First-principles data

r2SCAN run on ordered Sn₀.₁Si₀.₉ [Cc, No. 9], (1 3 2̄) slab finished: surface energy = 1.41 J/m²
r2SCAN run on ordered Sn₀.₂₅Ge₀.₇₅O₂ [Immm, No. 71] finished: elongation of the equilibrium shape = 1.39, flatness of the equilibrium shape = 1.04, share of the equilibrium shape on its main form of face = 24 %, mean surface energy of the equilibrium shape = 1.29 J/m², formation energy of a 5 nm particle = -1.686 eV per atom, sphericity of the equilibrium shape = 0.94
r2SCAN run on B19 WIr finished: density = 20.99 g/cm³, energy above competing phases = -26 meV/atom, cohesive energy = 7.85 eV/atom, states at Fermi level = 0.59 per eV per atom
PBEsol run on ordered CoGe₀.₅Si₀.₅ [P2₁, No. 4], compare: mixture finished: volume in PBEsol = 11.22 Å³ per atom, formation energy in PBEsol = -0.489 eV per atom
rev-vdW-DF2 run on Pb₆Zr₅Se₁₆ [C2/m, No. 12] finished: density = 6.68 g/cm³, energy above competing phases = 34 meV/atom, states at Fermi level = 0.23 per eV per atom
HSE06 run on indium monochloride (InCl) [I4̄2m, No. 121] finished: computed least direct gap = 2.24 eV
r2SCAN run on MnFeOsIr [P21/m] finished: net moment = 0.01 μB per atom
HSE06 run on CrSi2-type WAl₂ [P6₂22, No. 180] finished: net moment = 0.00 μB per atom
r²SCAN+U run on FeVSi₂O₆ [Pna2₁, No. 33] finished: density = 3.87 g/cm³
r2SCAN run on ordered MgTe₀.₂₅S₀.₇₅ [Pmn2₁, No. 31] finished: density = 2.66 g/cm³, energy above competing phases = 39 meV/atom, cohesive energy = 3.73 eV/atom
r²SCAN+rVV10 run on BaZnS₂ [C2/c, No. 15] finished: bulk modulus = 47 GPa
r²SCAN+rVV10 run on CsLaThGeS₂ [P3m1, No. 156] finished: computed least direct gap = 0.60 eV
the study of doping limits (r²SCAN+rVV10, against HSE06's band edges) run on ordered InSb₀.₂₅As₀.₇₅ [Pmn2₁, No. 31] finished: p-type doping limit above the valence-band top = -0.70 eV, n-type doping limit below the conduction-band bottom = -1.04 eV
r2SCAN run on NbGaGe [Cmcm] finished: volume = 16.3 Å³ per atom
r²SCAN+rVV10 run on NaCaSb [F-43m] finished: energy of formation = -0.94 eV per atom
r2SCAN run on NbRuSb half-Heusler, (1 1 0) slab finished: surface energy = 1.97 J/m²
r2SCAN run on NaZrPd6 [P4/mmm] finished: energy of formation = -0.48 eV per atom
HSE06 run on KBiO3 [P-31c] finished: computed band gap = 2.79 eV [expt.: KBiO3 (phase not stated): band gap 2.04 eV]
HSE06 run on LiGa3O2N2 [Pmc21] finished: net moment = 0.00 μB per atom
r2SCAN run on V₄ZnSi₇ [C2/c, No. 15], (1 1 0) slab finished: work function = 4.59 eV
HSE06, as a correction to r²SCAN+rVV10 run on alpha-molybdic anhydride [Pnma, No. 62], (0 1 0) slab finished: ionisation energy by HSE06 = 9.59 eV, electron affinity by HSE06 at the most stable face = 6.15 eV [expt.: MoO3 (Pnma): ionisation energy 9.5 eV, electron affinity 6.4 eV]
r²SCAN+rVV10 run on AgZnGaTe₃ [C222₁, No. 20] finished: bulk modulus = 50 GPa
r²SCAN+rVV10 run on NiAs-type magnesium selenide, (213̄0) slab finished: surface energy = 0.82 J/m²
r²SCAN+rVV10 run on Mg₇O₆(OH)F [P3̄m1, No. 164] finished: energy of formation = -2.94 eV per atom